First-principles data

| Compound | Symmetry | System | Method | Shortest Cu-Cu distance (among the unstrained crystal's neighbours, at the highest stress) [Å] | Longest Cu-Cu distance (among the unstrained crystal's neighbours, at the highest stress) [Å] |
|---|---|---|---|---|---|
| copper (Cu) | Fm-3m, cubic | fully relaxed (110)[1-10] shear deformation | r²SCAN | 2.47 | 2.64 |